Simulation summary

Calculations on Al0.75Sc0.25N in the flat-layer P6_3/mmc-type hexagonal structure (planarity imposed), 16.7% of cation sites occupied by Ga (Al28Sc12Ga8N48 SQS supercell, one configuration, coherent with wurtzite (0001) at +2% biaxial strain) with r2SCAN (remark: not checked against measurements) yield a relative energy with respect to the wurtzite film of 215.9 meV per formula unit.
Calculations on layered hexagonal AlN, held flat (epitaxial constraint: wurtzite-phase (0001), biaxial strain 0%) with r2SCAN (remark: not checked against measurements) yield a relative energy with respect to the wurtzite film of 440.3 meV per formula unit.
Calculations on AlN in the flat-layer P6_3/mmc-type hexagonal structure (planarity imposed), 8.33% of cation sites occupied by In (Al44In4N48 SQS supercell, one configuration, coherent with wurtzite (0001) at +3% biaxial strain) with LDA (remark: not checked against measurements) yield a relative energy with respect to the wurtzite film of 232.7 meV per formula unit.
Calculations on layered hexagonal (held flat) GaN (clamped to the wurtzite phase's (0001) plane at +3% biaxial strain) with LDA (remark: not checked against measurements) yield a relative energy with respect to the wurtzite film of 438.9 meV per formula unit.
With PBEsol, we obtain for layered hexagonal (held flat) GaN with La on 8.33% of the cation sites (clamped to the wurtzite phase's (0001) plane at +3% biaxial strain, one quasi-random Ga44La4N48 cell) (remark: not checked against measurements) a relative energy with respect to the wurtzite film of 367.5 meV per formula unit.
Calculations on AlN in the flat-layer P6_3/mmc-type hexagonal structure (planarity imposed), 33.3% of cation sites occupied by Gd (Al32Gd16N48 SQS supercell, one configuration, coherent with wurtzite (0001) at +1% biaxial strain) with r2SCAN+rVV10 (remark: not checked against measurements) yield a relative energy with respect to the wurtzite film of 327.1 meV per formula unit.
With r2SCAN, we obtain for layered hexagonal (held flat) GaN with Gd on 8.33% of the cation sites (clamped to the wurtzite phase's (0001) plane at -3% biaxial strain, one quasi-random Ga44Gd4N48 cell) (remark: not checked against measurements) a relative energy with respect to the wurtzite film of 567.1 meV per formula unit.
With r2SCAN+rVV10, we obtain for AlN in the flat-layer P6_3/mmc-type hexagonal structure (planarity imposed), 16.7% of cation sites occupied by In (Al40In8N48 SQS supercell, one configuration, coherent with wurtzite (0001) at +2% biaxial strain) (remark: not checked against measurements) a relative energy with respect to the wurtzite film of 367.4 meV per formula unit.
Calculations on Al0.67Sc0.33N in the flat-layer P6_3/mmc-type hexagonal structure (planarity imposed), 8.33% of cation sites occupied by B (Al28Sc16B4N48 SQS supercell, one configuration, coherent with wurtzite (0001) at +3% biaxial strain) with r2SCAN+rVV10 (remark: not checked against measurements) yield a relative energy with respect to the wurtzite film of 117.3 meV per formula unit.
With r2SCAN, we obtain for Mg/Ta co-substituted AlN in the layered hexagonal phase, kept flat, with cation-site fractions of 16.7% and 8.33%, respectively (Al36Mg8Ta4N48 SQS supercell, one configuration, coherent with wurtzite (0001) at +3% biaxial strain) (remark: not checked against measurements) a relative energy with respect to the wurtzite film of 130.8 meV per formula unit.
Calculations on layered hexagonal (held flat) GaN with Y on 16.7% of the cation sites (clamped to the wurtzite phase's (0001) plane at +1% biaxial strain, one quasi-random Ga40Y8N48 cell) with HSE06 on r2SCAN+rVV10 geometries (remark: not checked against measurements) yield a relative energy with respect to the wurtzite film of 404.7 meV per formula unit.
With r2SCAN+rVV10, we obtain for GaN in the flat-layer P6_3/mmc-type hexagonal structure (planarity imposed), 50% of cation sites occupied by Sc (Ga24Sc24N48 SQS supercell, one configuration, coherent with wurtzite (0001) at -1% biaxial strain) (remark: not checked against measurements) a relative energy with respect to the wurtzite film of 228.1 meV per formula unit.
Calculations on AlN in the flat-layer P6_3/mmc-type hexagonal structure (planarity imposed), 33.3% of cation sites occupied by In (Al32In16N48 SQS supercell, one configuration, coherent with wurtzite (0001) at +2% biaxial strain) with PBEsol (remark: not checked against measurements) yield a relative energy with respect to the wurtzite film of 367.5 meV per formula unit.
With r2SCAN, we obtain for GaN in the flat-layer P6_3/mmc-type hexagonal structure (planarity imposed), 8.33% of cation sites occupied by Y (Ga44Y4N48 SQS supercell, one configuration, coherent with wurtzite (0001) at +3% biaxial strain) (remark: not checked against measurements) a relative energy with respect to the wurtzite film of 376.9 meV per formula unit.
Calculations on layered hexagonal (held flat) AlN with Gd on 16.7% of the cation sites (clamped to the wurtzite phase's (0001) plane at +3% biaxial strain, one quasi-random Al40Gd8N48 cell) with PBEsol (remark: not checked against measurements) yield a relative energy with respect to the wurtzite film of 214.9 meV per formula unit.
With LDA, we obtain for layered hexagonal (held flat) GaN with Sc on 25% of the cation sites (clamped to the wurtzite phase's (0001) plane at -2% biaxial strain, one quasi-random Ga36Sc12N48 cell) (remark: not checked against measurements) a relative energy with respect to the wurtzite film of 505.4 meV per formula unit.
Calculations on GaN in the flat-layer P6_3/mmc-type hexagonal structure (planarity imposed), 8.33% of cation sites occupied by Lu (Ga44Lu4N48 SQS supercell, one configuration, coherent with wurtzite (0001) at -3% biaxial strain) with r2SCAN (remark: not checked against measurements) yield a relative energy with respect to the wurtzite film of 608.2 meV per formula unit.
With LDA, we obtain for GaN in the flat-layer P6_3/mmc-type hexagonal structure (planarity imposed), 16.7% of cation sites occupied by B (Ga40B8N48 SQS supercell, one configuration, coherent with wurtzite (0001) at -1% biaxial strain) (remark: not checked against measurements) a relative energy with respect to the wurtzite film of 461.4 meV per formula unit.
Calculations on layered hexagonal (held flat) Al0.75Sc0.25N with Ga on 8.33% of the cation sites (clamped to the wurtzite phase's (0001) plane at +3% biaxial strain, one quasi-random Al32Sc12Ga4N48 cell) with LDA (remark: not checked against measurements) yield a relative energy with respect to the wurtzite film of 88.1 meV per formula unit.
Calculations on AlN in the flat-layer P6_3/mmc-type hexagonal structure (planarity imposed), 4.17% of cation sites occupied by B (Al46B2N48 SQS supercell, one configuration, coherent with wurtzite (0001) at 0% biaxial strain) with LDA (remark: not checked against measurements) yield a relative energy with respect to the wurtzite film of 403.9 meV per formula unit.
Calculations on layered hexagonal (held flat) ZnO with Mg on 66.7% of the cation sites (clamped to the wurtzite phase's (0001) plane at +1% biaxial strain, one quasi-random Mg32Zn16O48 cell) with HSE06 on r2SCAN+rVV10 geometries (remark: not checked against measurements) yield a relative energy with respect to the wurtzite film of 113.2 meV per formula unit.
With r2SCAN, we obtain for AlN in the flat-layer P6_3/mmc-type hexagonal structure (planarity imposed), 8.33% of cation sites occupied by B (Al44B4N48 SQS supercell, one configuration, coherent with wurtzite (0001) at -2% biaxial strain) (remark: not checked against measurements) a relative energy with respect to the wurtzite film of 521.0 meV per formula unit.
Calculations on AlN in the flat-layer P6_3/mmc-type hexagonal structure (planarity imposed), 25% of cation sites occupied by Sc (Al36Sc12N48 SQS supercell, one configuration, coherent with wurtzite (0001) at +3% biaxial strain) with r2SCAN+rVV10 (remark: not checked against measurements) yield a relative energy with respect to the wurtzite film of 101.2 meV per formula unit.
With HSE06 on r2SCAN+rVV10 geometries, we obtain for ZnO in the flat-layer P6_3/mmc-type hexagonal structure (planarity imposed), 50% of cation sites occupied by Mg (Zn24Mg24O48 SQS supercell, one configuration, coherent with wurtzite (0001) at -1% biaxial strain) (remark: not checked against measurements) a relative energy with respect to the wurtzite film of 267.7 meV per formula unit.